Computed values

When Cu2 Sn2 Y1 (space group P4/nmm, No. 129) is calculated with r2SCAN meta-GGA, the 1/α at 30.4 nm (TDDFT) is 18.8 nm, the 1/α at 58.4 nm (TDDFT) is 40.0 nm, the TDDFT reflectance at 30.4 nm is 0.59 % and the TDDFT reflectance at 58.4 nm is 0.70 %.

When Ge1 Hg1 Li2 O4 (space group I-42m, No. 121) is calculated with HSE06 hybrid DFT, the cell volume per atom is 11.8 Å³/atom.

We ran Boltzmann equation in the hybrid HSE06 on spinel magnesium chromite (temperature: 300) (remark: without scattering by spins) and found that its mean phonon thermal conductivity at 300 K from Boltzmann transport with the HSE06 hybrid functional is 60.43 W/m·K, its HSE06-BTE phonon thermal conductivity at 300 K, minimised over all directions is 60.43 W/m·K and its max-to-min anisotropy ratio of the phonon thermal conductivity at 300 K from HSE06 BTE calculations is 1.00.

We ran HSE06 hybrid DFT on LN-type zinc metastannate and found that its κ_lat (a axis, 300 K, HSE06 BTE) is 7.34 W/m·K, its lattice contribution to the thermal conductivity along b at 300 K (Boltzmann transport, HSE06 hybrid functional) is 7.34 W/m·K, its HSE06 lattice thermal conductivity κ_lat in the c direction at 300 K from the phonon Boltzmann equation is 8.51 W/m·K, its phonon MFP at 50% of cumulative κL at 300 K from the HSE06 Boltzmann transport equation is 55.4 nm, its isotopically pure mean κL at 300 K (HSE06, BTE) is 7.82 W/m·K and its relative weight of the four-phonon channel in the scattering of phonons that carry heat, from HSE06-based Boltzmann transport at 300 K is 13.7 %.

When Cu6 Gd1 Na1 O8 (space group Pm-3, No. 200) is calculated with r2SCAN+U, the mass per unit volume is 6.68 g cm⁻³ and the formation energy with respect to competing phases is 20 meV per atom.

We ran Boltzmann equation in the hybrid HSE06, with Al's mass set to 114.8 on Al1 Cr3 Mg2 S8 (space group R-3m, No. 166) (temperature: 300, mass of: Al, mass: 114.8) (remark: without scattering by spins) and found that its HSE06 Boltzmann-transport mean phonon thermal conductivity at 300 K with mass substitution on one element is 13.73 W/m·K, its largest eigenvalue of the κl tensor at 300 K (Peierls–Boltzmann equation, HSE06, mass of one species rescaled) is 13.94 W/m·K, its lowest directional κL at 300 K from the HSE06 phonon Boltzmann transport equation with one element's mass modified is 13.63 W/m·K, its lattice thermal conductivity anisotropy ratio κ_max/κ_min at 300 K (BTE, HSE06, one element's mass changed) is 1.02, its average isotopically pure lattice thermal conductivity at 300 K (BTE, HSE06, atomic mass of one element changed) is 13.87 W/m·K and its a-axis lattice thermal conductivity at 300 K (BTE, HSE06, atomic mass of one element modified) is 13.63 W/m·K.

When Ag1 As2 Ga3 Se2 (space group P-4m2, No. 115) is calculated with r2SCAN+rVV10, from the elastic constants, the compressional wave speed in the polycrystal is 4.32 km s⁻¹, the polycrystalline transverse sound velocity is 2.22 km s⁻¹ and the θD from the elastic constants Cij is 256 K.

When a (010) slab of Mg2 Te3 Zn1 (space group Cc, No. 9) is calculated with r2SCAN meta-GGA, the surface energy γ is 0.34 J m⁻².

When aluminum monosulfide (space group R3m, No. 160) is calculated with HSE06+D3, the cell volume per atom is 20.9 Å³/atom.

We ran Boltzmann equation in r2SCAN+rVV10 on In2Se (space group P-3m1) and found that its mean relative phonon linewidth at 300 K (BTE, r2SCAN) is 6.01 %.

When Li7W5O16 (space group P1) is calculated with r2SCAN+U+rVV10, the magnetic moment per atom is 0.00 Bohr magnetons per atom.

We ran HSE06 hybrid DFT on spinel Dy2MgS4 (remark: 4f levels left out) and found that its calculated direct band gap is 2.70 eV.

When a (10-2) slab of S3 V1 (space group P21/m, No. 11) is calculated with r2SCAN+rVV10 (remark: may be polar), the surface energy γ is 0.42 J m⁻².

We ran anisotropic Eliashberg theory in r2SCAN on BaPtGe3 (space group I4mm) and found that its superconducting transition temperature from anisotropic Eliashberg theory with the r2SCAN functional is 0.3 K.

We ran r2SCAN meta-GGA on a (310) slab of Ir1 Mn8 (space group I4/mmm, No. 139) and found that its E_vac − EF is 3.73 eV.

When AgHg2AlTe4 (space group I-42m) is calculated with perturbation theory for the dielectric response (r2SCAN), the electronic dielectric constant used for the polaron calculation is 10.50.